Crystal & System & Functional & Remark & Result \\
\hline
amorphous In-Ga-Zn-O (In:Ga:Zn = 2:1:3) & O atom (bonded to 1 In and 2 Ga; 3.31 Å from the defect) at interstitial H (charge -1; as a hydroxyl; nearest metals Zn at 2.3 Å, Zn at 2.4 Å, Ga at 2.7 Å, Zn at 2.9 Å and Ga at 3.0 Å) & HSE06 on r2SCAN geometries & such values missed their lab check; a learned potential made the glass; it may ionize in a larger cell; metals trap two of the electrons, and in HSE06 such forms are almost never as stable as charge +1 & oxygen-17 quadrupolar coupling C_Q 5.06 MHz \\
amorphous In-Ga-Zn-O (In:Ga:Zn = 1:4:1) & O atom (bonded to 2 Ga and 1 Zn; 3.06 Å from the defect) at an O vacancy (charge +2; the missing O was bonded to 3 Ga; nearest metals Ga at 2.3 Å, Ga at 2.3 Å, Ga at 2.9 Å, Zn at 3.0 Å and Ga at 3.0 Å) & LAK on r2SCAN geometries & such values missed their lab check; a learned potential made the glass; includes a lasting rearrangement of the glass; the sign means little, as η is near 1 & oxygen-17 quadrupolar coupling C_Q -4.35 MHz \\
amorphous InGaO_x (In/Ga = 1/2) & O atom (bonded to 3 Ga; 3.08 Å from the defect) at an O vacancy holding one H (charge -1; as H on metal; the missing O was bonded to 3 Ga; nearest metals Ga at 1.9 Å, Ga at 2.1 Å, Ga at 2.4 Å, Ga at 2.7 Å and Ga at 3.4 Å) & HSE06 on r2SCAN geometries & such values missed their lab check; a learned potential made the glass; it may ionize in a larger cell; metals trap two of the electrons, and in HSE06 such forms are almost never as stable as charge +1 & oxygen-17 quadrupolar coupling C_Q 5.19 MHz \\
amorphous InGaO_x (In/Ga = 1/5) & O atom (bonded to 3 Ga at 1.86 to 1.89 Å), defect-free, quenched sample 3 & r²SCAN & such values missed their lab check; a learned potential made the glass & oxygen-17 quadrupolar coupling C_Q 5.38 MHz; η (EFG) 0.37 \\
amorphous In-Ga-Zn-O (In:Ga:Zn = 5:1:6) & O atom (bonded to 4 In; 3.01 Å from the defect) at interstitial H (charge -1; as a hydroxyl; nearest metals In at 2.6 Å, In at 2.6 Å, In at 2.6 Å, Ga at 2.7 Å and Zn at 2.9 Å) & r²SCAN & such values missed their lab check; a learned potential made the glass; it may ionize in a larger cell; metals trap two of the electrons, and in HSE06 such forms are almost never as stable as charge +1; includes a lasting rearrangement of the glass & oxygen-17 quadrupolar coupling C_Q 2.96 MHz; η (EFG) 0.83 \\
amorphous In-Ga-Zn-O (In:Ga:Zn = 2:3:1) & O atom (bonded to 1 In, 1 Ga and 1 Zn; 3.14 Å from the defect) at an O vacancy (charge +2; the missing O was bonded to 1 In and 2 Ga; nearest metals In at 1.9 Å, Ga at 2.5 Å, Ga at 2.6 Å, Ga at 3.0 Å and Ga at 3.3 Å) & HSE06 on r2SCAN geometries & such values missed their lab check; a learned potential made the glass & oxygen-17 quadrupolar coupling C_Q -2.23 MHz \\
amorphous In-Ga-Zn-O (In:Ga:Zn = 1:2:1) & O atom (bonded to 1 Ga and 2 Zn; 3.50 Å from the defect) at interstitial H (charge -1; as a hydroxyl; nearest metals In at 2.6 Å, In at 2.6 Å, Ga at 2.7 Å, Ga at 2.8 Å and Ga at 3.0 Å) & LAK on r2SCAN geometries & such values missed their lab check; a learned potential made the glass; metals trap two of the electrons, and in HSE06 such forms are almost never as stable as charge +1; includes a lasting rearrangement of the glass & oxygen-17 quadrupolar coupling C_Q 4.16 MHz \\
amorphous InGaO_x (In/Ga = 1/1) & O atom (bonded to 2 In and 2 Ga; 2.59 Å from the defect) at an O vacancy (charge +2; the missing O was bonded to 1 In and 2 Ga; nearest metals Ga at 2.2 Å, Ga at 2.3 Å, In at 2.5 Å, Ga at 2.8 Å and Ga at 3.6 Å) & LAK on r2SCAN geometries & such values missed their lab check; a learned potential made the glass & oxygen-17 quadrupolar coupling C_Q -2.56 MHz \\
amorphous InZnO_x (In/Zn = 1/2) & O atom (bonded to 2 In and 2 Zn; 3.60 Å from the defect) at interstitial H (charge +1; as a hydroxyl; nearest metals Zn at 2.5 Å, Zn at 2.6 Å, Zn at 2.6 Å, Zn at 2.7 Å and Zn at 2.9 Å) & HSE06 on r2SCAN geometries & such values missed their lab check; a learned potential made the glass & oxygen-17 quadrupolar coupling C_Q 2.42 MHz \\
amorphous GaZnO_x (Ga/Zn = 5/1) & O atom (bonded to 3 Ga; 3.98 Å from the defect) at an O vacancy holding two H (charge +2; as one H on metal and a hydroxyl; the missing O was bonded to 3 Ga; nearest metals Ga at 1.8 Å, Ga at 2.0 Å, Ga at 2.2 Å, Ga at 3.1 Å and Zn at 3.6 Å) & HSE06 on r2SCAN geometries & such values missed their lab check; a learned potential made the glass & oxygen-17 quadrupolar coupling C_Q 5.30 MHz \\
amorphous In-Ga-Zn-O (In:Ga:Zn = 2:1:2) & O atom (bonded to 2 Ga and 1 Zn; 3.01 Å from the defect) at interstitial H (charge -1; as H on metal; nearest metals Zn at 1.6 Å, In at 1.9 Å, Ga at 3.4 Å, Zn at 3.5 Å and Zn at 3.5 Å) & HSE06 on r2SCAN geometries & such values missed their lab check; a learned potential made the glass; usually not the lowest form at this charge & oxygen-17 quadrupolar coupling C_Q 5.02 MHz \\
amorphous Ga2O3 & O atom (bonded to 3 Ga; 2.99 Å from the defect) at interstitial H (charge +1; as a hydroxyl; nearest metals Ga at 2.3 Å, Ga at 2.3 Å, Ga at 2.5 Å, Ga at 2.5 Å and Ga at 3.1 Å) & r²SCAN & such values missed their lab check; a learned potential made the glass & oxygen-17 quadrupolar coupling C_Q 7.36 MHz; η (EFG) 0.56 \\
amorphous GaZnO_x (Ga/Zn = 1/2) & O atom (bonded to 2 Ga and 1 Zn; 2.75 Å from the defect) at an O vacancy holding one H (charge +1; as H on metal; the missing O was bonded to 2 Ga and 1 Zn; nearest metals Zn at 1.9 Å, Ga at 2.0 Å, Ga at 2.4 Å, Zn at 3.2 Å and Ga at 3.3 Å) & HSE06 on r2SCAN geometries & such values missed their lab check; a learned potential made the glass; the sign means little, as η is near 1 & oxygen-17 quadrupolar coupling C_Q -5.84 MHz \\
amorphous InZnO_x (In/Zn = 2/1) & O atom (bonded to 2 In and 2 Zn; 2.90 Å from the defect) at an O vacancy with one H 2.8 Å away (charge -1; as H on metal; the missing O was bonded to 3 In; the metals nearest to the vacant site are In at 1.4 Å, Zn at 2.0 Å, Zn at 2.4 Å, In at 2.5 Å and Zn at 3.2 Å) & LAK on r2SCAN geometries & such values missed their lab check; a learned potential made the glass; the structure isn't a minimum in HSE06; it may ionize in a larger cell; metals trap two of the electrons, and in HSE06 such forms are almost never as stable as charge +1; the sign means little, as η is near 1 & oxygen-17 quadrupolar coupling C_Q 1.60 MHz \\
amorphous In-Ga oxide (In:Ga = 2:1) & O atom (bonded to 1 In and 2 Ga; 3.98 Å from the defect) at interstitial H (charge -1; as H on metal; nearest metals Ga at 1.6 Å, In at 2.1 Å, Ga at 3.0 Å, Ga at 3.1 Å and Ga at 3.4 Å) & HSE06 on r2SCAN geometries & such values missed their lab check; a learned potential made the glass; usually not the lowest form at this charge & oxygen-17 quadrupolar coupling C_Q 4.87 MHz \\
amorphous InZnO_x (In/Zn = 1/3) & O atom (bonded to 2 In and 2 Zn; 3.18 Å from the defect) at an O vacancy with one H 3.4 Å away (charge -1; as H on metal; the missing O was bonded to 3 In and 1 Zn; the metals nearest to the vacant site are In at 1.7 Å, Zn at 2.0 Å, Zn at 2.2 Å, Zn at 2.7 Å and Zn at 3.0 Å) & r²SCAN & such values missed their lab check; a learned potential made the glass; it may ionize in a larger cell; metals trap two of the electrons, and in HSE06 such forms are almost never as stable as charge +1 & oxygen-17 quadrupolar coupling C_Q 3.04 MHz; η (EFG) 0.37 \\
amorphous Ga-Zn oxide (Ga:Zn = 1:5) & O atom (bonded to 1 Ga and 3 Zn; 3.46 Å from the defect) at an O vacancy with one H 2.3 Å away (charge -1; as H on metal; the missing O was bonded to 2 Ga and 1 Zn; the metals nearest to the vacant site are Ga at 1.6 Å, Ga at 1.8 Å, Zn at 2.5 Å, Zn at 2.9 Å and Zn at 3.3 Å) & r²SCAN & such values missed their lab check; a learned potential made the glass; metals trap two of the electrons, and in HSE06 such forms are almost never as stable as charge +1; the sign means little, as η is near 1 & oxygen-17 quadrupolar coupling C_Q 2.54 MHz; η (EFG) 0.91 \\
amorphous In-Ga-Zn-O (In:Ga:Zn = 3:1:1) & O atom (bonded to 3 In and 1 Zn at 2.02 to 2.41 Å), defect-free, quenched sample 7 & HSE06 on r2SCAN geometries & such values missed their lab check; a learned potential made the glass & oxygen-17 quadrupolar coupling C_Q 2.31 MHz \\
amorphous GaZnO_x (Ga/Zn = 2/1) & O atom (neighbours Ga at 1.90 Å (which has 4 O), Ga at 1.90 Å (4 O), Ga at 1.95 Å (4 O); 2.37 Å from the defect) at an O vacancy (charge +2; the missing O was bonded to 2 Ga and 2 Zn; nearest metals Ga at 2.2 Å, Zn at 2.4 Å, Ga at 2.4 Å, Zn at 2.7 Å and Zn at 2.8 Å) & HSE06 on r2SCAN geometries & such values missed their lab check; a learned potential made the glass & oxygen-17 quadrupolar coupling C_Q 7.48 MHz; η (EFG) 0.27 \\
amorphous In-Ga-Zn-O (In:Ga:Zn = 3:2:1) & O atom (bonded to 2 In and 1 Ga; 3.79 Å from the defect) at an O vacancy holding one H (charge -1; as H on metal; the missing O was bonded to 1 In and 2 Ga; nearest metals Ga at 1.8 Å, In at 2.4 Å, Ga at 2.8 Å, In at 3.4 Å and Ga at 3.5 Å) & LAK on r2SCAN geometries & such values missed their lab check; a learned potential made the glass; it may ionize in a larger cell; metals trap two of the electrons, and in HSE06 such forms are almost never as stable as charge +1 & oxygen-17 quadrupolar coupling C_Q 3.94 MHz \\
amorphous GaZnO_x (Ga/Zn = 1/1) & O atom (bonded to 3 Ga; to 2 Ga without the defect; 3.59 Å from the defect) at an O vacancy holding one H (charge +1; as H on metal; the missing O was bonded to 2 Ga and 1 Zn; nearest metals Zn at 1.9 Å, Ga at 2.0 Å, Ga at 3.1 Å, Zn at 3.3 Å and Zn at 3.5 Å) & r²SCAN & such values missed their lab check; a learned potential made the glass; the sign means little, as η is near 1 & oxygen-17 quadrupolar coupling C_Q 5.41 MHz; η (EFG) 0.97 \\
amorphous In-Ga-Zn oxide (In:Ga:Zn = 5:1:3) & O atom (bonded to 3 In and 1 Ga at 1.87 to 2.47 Å), defect-free, quenched sample 6 & HSE06 on r2SCAN geometries & such values missed their lab check; a learned potential made the glass & oxygen-17 quadrupolar coupling C_Q -2.71 MHz \\
amorphous In-Ga-Zn-O (In:Ga:Zn = 1:3:6) & O atom (bonded to 1 Ga and 2 Zn; 3.22 Å from the defect) at an O vacancy (charge 0; the missing O was bonded to 1 Ga and 3 Zn; nearest metals Ga at 1.6 Å, Zn at 1.6 Å, Zn at 2.1 Å, Zn at 2.4 Å and Ga at 3.4 Å) & HSE06 on r2SCAN geometries & such values missed their lab check; a learned potential made the glass & oxygen-17 quadrupolar coupling C_Q 5.03 MHz \\
amorphous InGaZnO4 & O atom (bonded to 1 Ga and 2 Zn; 3.14 Å from the defect) at an O vacancy with one H 2.2 Å away (charge -1; as H on metal; the missing O was bonded to 1 Ga and 2 Zn; the metals nearest to the vacant site are Zn at 1.6 Å, Ga at 1.7 Å, Zn at 1.7 Å, Zn at 2.7 Å and Zn at 3.3 Å) & LAK on r2SCAN geometries & such values missed their lab check; a learned potential made the glass; it may ionize in a larger cell; metals trap two of the electrons, and in HSE06 such forms are almost never as stable as charge +1 & oxygen-17 quadrupolar coupling C_Q 3.86 MHz \\